With r2SCAN on r2SCAN+rVV10 geometries, we obtain for a C atom (bonded to 3 H and N; one of 6 alike) of intact adsorbed HfCp(NMe2)3 on bare (111)-oriented platinum surface (at a coverage of 0.94/nm²) a ground-state QTAIM charge of C of 0.30 e, a Bader atomic charge q(C) in the core-hole final state, hole charge counted of -0.79 e and an increase in the adsorbate's Bader electron population with the core hole (an overestimate of the charge transfer) of 0.58.
With binary-encounter-Bethe (BEB) theory on G0W0 levels//ωB97X-D3(BJ), we obtain for gaseous Ga(O)Me (name: methyloxogallium) (remark: this method missed its lab check) a maximum total electron-impact ionization cross section of 8.12 Å².
Calculations on an O atom (neighbours Ga at 1.83 Å (which has 4 O), Zn at 1.95 Å (4 O), Zn at 1.96 Å (4 O), Zn at 2.38 Å (4 O); 2.55 Å from the defect) at interstitial H (charge -1; as H on metal; nearest metals Zn at 1.7 Å, Zn at 1.8 Å, Zn at 1.9 Å, Zn at 2.6 Å and Zn at 3.3 Å) in non-crystalline Ga-Zn oxide of metal composition Ga:Zn = 1:2 with LAK on r2SCAN geometries (remark: such values missed their lab check; a learned potential made the glass; usually not the lowest form at this charge) yield a ¹⁷O C_Q of -3.62 MHz and a quadrupolar asymmetry parameter η_Q of 0.53.
With B2GP-PLYP-D3(BJ)//ωB97X-D3(BJ), we obtain for the gas-phase dissociative ionization e⁻ + Zr(GeH3)(NMe2)3 → Zr(NMe2)3 + GeH3⁺ + 2 e⁻ (remark: not checked against measurements) a 0 K thermochemical limit for the reaction of 10.98 eV.
With r2SCAN+rVV10, we obtain for the reaction Ga(C2H5)3(g) → Ga(C2H5)2* + C2H5* (dissociative adsorption; Ga(C2H5)2 goes to the Si rest atom and C2H5 to the Si adatom) at an adatom and the nearest rest atom (bare Si and bare Si) on clean (111) surface of silicon in its 2×2 adatom reconstruction (slab model with a 1.54 nm² lateral cell) a change in activation energy on including ZPE, with the adsorbed state as the initial state of -0.01 eV, a change in the transition-state energy on including ZPE, versus separated reactants of -0.02 eV, a zero-point energy correction to the adsorption energy before reaction of -0.01 eV and a zero-point energy correction to the reaction energy from the separated reactants to the product of 0.05 eV.
Calculations on the zinc–carbon complex (Zn_Al–C_O) in alpha-alumina [R-3c] (charge -1, spin 1, about C1 symmetry, nucleus: O with 3 Al at 1.81 to 1.97 Å and 1 Zn at 2.16 Å, 2.64 Å from the atom with the most spin) with HSE yield a p-orbital spin population in the atom's PAW sphere of 0.059 electrons.
With r²SCAN, we obtain for the 13 non-hydroxyl O atoms (those within 4 Å of the defect) at interstitial H (charge +1; as a hydroxyl; nearest metals Ga at 2.5 Å, Zn at 2.6 Å, In at 3.0 Å, Zn at 3.0 Å and Zn at 3.1 Å) in amorphous InGaZnO_x (In/Ga/Zn molar ratio 1/3/6) (remark: not checked against measurements; a learned potential made the glass; without the cell's charged background, about 0.2 eV higher per unit of positive charge) a mean O 1s ΔBE (initial state, same atoms, defective minus defect-free) of 0.14 eV.
Calculations on an O atom (bonded to 2 In, 1 Ga and 1 Zn; 2.83 Å from the defect) at interstitial H (charge +1; as a hydroxyl; nearest metals Zn at 2.5 Å, Ga at 2.6 Å, In at 2.6 Å, Ga at 2.8 Å and Ga at 2.8 Å) in amorphous InGaZnO_x (In/Ga/Zn molar ratio 1/4/1) with r²SCAN (remark: not checked against measurements; a learned potential made the glass; includes a lasting rearrangement of the glass; without the cell's charged background, about 0.2 eV higher per unit of positive charge; with the core hole its sign may differ) yield an O 1s binding energy shift in the initial-state approximation, relative to the O mean in the pristine film of -0.40 eV and an O 1s BE shift (initial state only, same atom, defective minus pristine) of -0.02 eV.
With ωB97X-D3(BJ), we obtain for the TS of the protolysis AlF3(g) + CH3C(O)OH(g) → Al(CH3C(O)O)F2(g) + HF(g) (on the S = 0 spin surface) an unsigned imaginary frequency ν_i of 236 1/cm and a Hirshfeld charge of the first reactant fragment of -0.09 e.
With rev-vdW-DF2, we obtain for the band of the N-H stretch of NH bonded to two Si (one mode per cell) at the reacting site before the step N-H* + SiMe3(NMe2) → N-SiMe3* + HNMe2 on amorphous Si3N4 surface terminated with 4.3 NH2 and 4.3 NH groups per nm² (computational cell 1.2 nm² in area) (remark: not checked against measurements; one small patch, and a learned potential made the glass) an out-of-plane IR intensity per cell of 1.1 km/mol.
Calculations on Ga-substituted AlN (P63mc, Al-site dopant fraction 2.78%, dopant concentration 1.3×10²¹ cm⁻³) (neutral dopants on a regular lattice, r2SCAN cell of the dopant-free crystal, SOC off) with HSE06 on r2SCAN geometries (remark: not checked against measurements) yield a dopant-induced VB edge shift (host-core reference) of 0.013 eV, a spectral weight P_Km(k) of the valence band edge state of 99 %, an atom-projected weight of Ga at the valence band edge E_V of 1.0 %, a doping-induced conduction band edge shift (aligned at the host cores) of -0.050 eV, an unfolded weight at the conduction band edge E_c of 99 % and a Ga character of the CBM of 2.8 %.
Calculations on Sc,W-codoped polar orthorhombic Hf0.5Zr0.5O2 (Pca2₁) with 12.5% Sc and 6.25% W on the cation sites (0 GPa, Hf13Zr13Sc4W2O64 quasirandom supercell, single configuration) with LDA (remark: not checked against measurements) yield a cell parameter a of 5.188 Å, a unit-cell dimension along the b axis of 4.977 Å and a lattice parameter c of 5.001 Å.
With r²SCAN, we obtain for a Ga atom (bonded to 4 O; 3.86 Å from the defect) at an O vacancy (charge 0; the missing O was bonded to 2 In and 2 Ga; nearest metals In at 1.8 Å, Ga at 1.8 Å, In at 2.1 Å, Ga at 2.3 Å and Ga at 3.7 Å) in non-crystalline In-Ga oxide of metal composition In:Ga = 2:1 (remark: not checked against measurements; a learned potential made the glass; with the core hole its sign may differ) a Ga 1s binding energy shift in the initial-state approximation, relative to the Ga mean in the pristine film of 0.03 eV and a Ga 1s BE shift (initial state only, same atom, defective minus pristine) of -0.03 eV.
With TASK, we obtain for interstitial H near the interface of GeO2 on Ge(001) (7.7 Å into the Ge from interface 2, bonded to 2 Ge at charge +1, bonded to 1 Ge at charge -1) (remark: one site in one model; shallow levels aren't counted; its depth differs with its charge) a stable charge state q for E_F = E_V (Ge) of 1 e and a defect charge state with the Fermi level at the Ge conduction band edge of -1 e.
Calculations on Al on Hf's site next to Zr on Hf's site in monoclinic HfO2 [P21/c] (charge 0, spin 1/2, about C1 symmetry, nucleus: Zr with 7 O at 2.05 to 2.42 Å, part of the defect, 4.75 Å from the atom with the most spin) with PBEsol on HSE06 geometries (remark: a lower, rearranged state exists) yield a ⁹¹Zr nuclear quadrupole coupling constant (NQCC) of -36.6 MHz and a net spin within the atom's Voronoi cell of -0.001 electrons.
Calculations on a substitutional magnesium impurity (Mg_Hf) in hafnium (Hf) [P6_3/mmc] with optB86b-vdW on r2SCAN geometries (remark: not checked against measurements) yield a heat of solution of Mg from bulk magnesium of 0.29 eV.
Calculations on an O atom (bonded to 2 In and 1 Zn; 3.26 Å from the defect) at an O vacancy holding one H (charge -1; as H on metal; the missing O was bonded to 3 In and 1 Zn; nearest metals Zn at 1.8 Å, In at 1.9 Å, Zn at 2.0 Å, In at 2.8 Å and In at 3.7 Å) in non-crystalline In-Zn oxide of metal composition In:Zn = 1:3 with r²SCAN (remark: such values missed their lab check; a learned potential made the glass; it may ionize in a larger cell; metals trap two of the electrons, and in HSE06 such forms are almost never as stable as charge +1; includes a lasting rearrangement of the glass; the sign means little, as η is near 1) yield a ¹⁷O C_Q of 2.54 MHz and a quadrupolar asymmetry parameter η_Q of 0.97.
With optB88-vdW//rev-vdW-DF2, we obtain for HCO on the (321) surface of molybdenum precovered with 9.0 CO species per nm² (slab area 1.11 × 10⁻¹⁴ cm² per cell) (remark: the same calculation in rev-vdW-DF2 missed its lab check on clean surfaces; the layer rearranges into a higher form than its reference, and a lower one may exist; the layer has a lower arrangement that the search missed; the search may have missed a lower arrangement of the layer) a ΔE_form with CH4, H2O and H2 gases as the energy reference of 0.64 eV and a change in E_ads with respect to the pristine surface (positive = less strongly bound) of 0.48 eV.
Calculations on an antiparallel bilayer of H-WTe2 on PtS2 with its upper layer shifted 7/12 of the cell's long diagonal from AbC CbC stacking (sites lettered from the bottom, anions in capitals, strained to a common lattice, AbC AcA is at 1/3) with r2SCAN+rVV10 (remark: not checked against measurements) yield an energy relative to AbC AcA stacking of 27.15 meV per unit cell, a distance from the top atomic plane of the lower layer to the bottom atomic plane of the upper layer of 3.339 Å and a Δφ (electrostatic potential in vacuum, above minus below) of 243.0 mV.
Calculations on the ligand transfer F* + SiCl4 → Cl* + SiFCl3, which hands Cl to a top Hf atom (originally bonded to 6 F; already with 2 Cl in place of as many F) on (100) facet of HfF4 (periodic surface cell, 1.52 nm² in area) with ωB97M-V//r2SCAN+rVV10 (remark: r2SCAN+rVV10 missed its lab check on barriers; other bonds change too) yield a reverse activation barrier relative to the adsorbed products of 1.54 eV.
With a mean-field microkinetic model on r2SCAN+rVV10//rev-vdW-DF2 (worse than guessing on published processes), we obtain for thermal ALD of Cu on Cu(111) using Cu(dmap)2 followed by Al(CH3)3 (doses: 10 Pa for 2 s then 100 Pa for 10 s, with 5 s purges, dmap: 1-dimethylamino-2-propoxide) (remark: this model missed its lab check; deposition by the precursor itself is probably false at low temperatures; the precursor already loosens a ligand as it lands; the model has no sink for the precursor's carbon, so any that stays limits growth; unlimited, CVD-like growth from an endless supply of gas, with solid Cu3Al favoured) a net Cu GPC at 200 °C of 5400 atoms/nm².
With HSE06 on r2SCAN geometries, we obtain for an Rh atom dissolved interstitially in amorphous Y2Si2O7 (charge state +1, E_F at midgap, averaged over the lowest-energy site of each cell) (remark: not checked against measurements; a learned potential made the glass) an E_sol (ref. free Rh atom) of -2.68 eV.
Calculations on a C atom (bonded to 3 H and C; one of 3 alike) of intact adsorbed Y(EtCp)3 on low-cristobalite SiO2 (101) facet terminated by single silanols at 4.9/nm² (at a coverage of 0.61/nm²) with PBEsol ΔSCF on r2SCAN+rVV10 geometries (remark: its lab check passed, but had no case like this) yield a BE(C 1s) relative to E_vac of the surface prior to adsorption (single-line experimental calibration) of 289.89 eV.
With harmonic transition-state theory on r2SCAN+rVV10//rev-vdW-DF2, we obtain for the reaction N2* → 2 N* on Al/Ru-terminated RuAl(110) (remark: the same calculation in rev-vdW-DF2 missed its lab check on barriers; the slab's lower magnetic state isn't used) a log10(k_1/s⁻¹), forward step, T = 200 °C of -7.2, a log10(k_1/s⁻¹), forward step, T = 300 °C of -3.9, a log10(k_1/s⁻¹), forward step, T = 400 °C of -1.6, a log₁₀(k_−1/s⁻¹), reverse step, per site with θ = 1 for each reacting adsorbate, T = 300 °C of -12.8 and a log₁₀ of the surface reaction probability per collision from the gas phase at 300 °C of -10.9.
Calculations on a Ta atom (bonded to 4 N, and to Ru of the surface) of intact adsorbed Ta(NtBu)(NEt2)3 on bare Ru(0001) (coverage 0.63 per nm²) with r2SCAN on r2SCAN+rVV10 geometries yield a ground-state QTAIM charge of Ta of 2.09 e, a Bader atomic charge q(Ta) in the core-hole final state, hole charge counted of 1.65 e and an increase in the adsorbate's Bader electron population with the core hole (an overestimate of the charge transfer) of 1.09.
With r2SCAN+rVV10, we obtain for Be on Cd's site in zinc-blende CdTe [F-43m] a Bader charge on Be for defect charge state q = 0 of 1.55 e.
Calculations on an In atom (bonded to 6 O; 3.94 Å from the defect) at interstitial H (charge -1; as a hydroxyl; nearest metals In at 2.5 Å, In at 2.5 Å, In at 2.6 Å, In at 2.8 Å and Ga at 3.0 Å) in non-crystalline In-Ga oxide of metal composition In:Ga = 1:1 with r²SCAN (remark: not checked against measurements; a learned potential made the glass; metals trap two of the electrons, and in HSE06 such forms are almost never as stable as charge +1; includes a lasting rearrangement of the glass; without the cell's charged background, about 0.2 eV higher per unit of positive charge; with the core hole its sign may differ) yield an In 1s binding energy shift in the initial-state approximation, relative to the In mean in the pristine film of -0.27 eV and an In 1s BE shift (initial state only, same atom, defective minus pristine) of -0.05 eV.
Calculations on the hafnium–aluminum complex (Hf_Ga–Al_Ga) in β-gallium oxide [C2/m] (charge +1, on the Ga site with 6 O at 1.94 to 2.07 Å, atom: Al with 6 O at 1.86 to 2.04 Å, part of the defect) with PBEsol ΔSCF on r2SCAN geometries (remark: such values missed their lab check, which had only other elements) yield an Al 2p core-level binding energy shift relative to substitutional Al on the Ga site in charge state 0 of 0.46 eV.
Calculations on a Ga atom (with a share of the trapped electrons; neighbours O at 1.84, 1.93 and 1.98 Å; nearest metal Zn at 2.71 Å; 1.69 Å from the defect) at an O vacancy holding one H (charge -1; as H on metal; the missing O was bonded to 1 In, 1 Ga and 2 Zn; nearest metals Ga at 1.7 Å, Zn at 1.9 Å, In at 2.1 Å, Zn at 2.2 Å and Zn at 3.4 Å) in InGaZnO4 (amorphous, quench rate = 270 K/ps) with LAK on r2SCAN geometries (remark: such values missed their lab check; a learned potential made the glass; metals trap two of the electrons, and in HSE06 such forms are almost never as stable as charge +1) yield a ⁷¹Ga NMR quadrupolar coupling parameter C_Q of 22.8 MHz and a quadrupolar asymmetry parameter η_Q of 0.30.
Calculations on scandium at the lanthanum position (Sc_La) in A-type lanthanum oxide (total spin moment of 1 μB in the +1 charge state and 0 μB in the 0 charge state) with DD-r2SCAN (remark: the host itself traps this carrier about as well) yield a (+/0) defect level above the top of the valence band of 1.10 eV and a (+/0) defect level below the bottom of the conduction band of 4.93 eV.
Calculations on a Ga atom (bonded to 4 O; 2.88 Å from the defect) at an O vacancy holding one H (charge +1; as H on metal; the missing O was bonded to 2 Ga and 1 Zn; nearest metals Ga at 2.0 Å, Ga at 2.0 Å, Zn at 2.6 Å, Ga at 3.1 Å and Ga at 3.3 Å) in non-crystalline Ga-Zn oxide of metal composition Ga:Zn = 5:1 with LAK on r2SCAN geometries (remark: such values missed their lab check; a learned potential made the glass) yield a ⁷¹Ga NMR quadrupolar coupling parameter C_Q of 16.6 MHz.
With PBEsol (partly with r2SCAN force constants) + T-matrix and Boltzmann transport, we obtain for Cl on C's site in 4H-SiC [P63mc] (4H polytype, hexagonal (h) C site, neutral, 1 unpaired electron, 1e20 defects/cm³, averaged over directions) (remark: the same calculation in r2SCAN missed its lab check; leaves out scattering by the defect's spin or reorientation; from a small supercell, whose images affect the defect strongly) a κ_lat at 300 K with the defects modeled as pure mass disorder of 318 W m⁻¹ K⁻¹ and a phonon thermal conductivity at 300 K with defect-induced force-constant changes but no mass difference of 210 W m⁻¹ K⁻¹.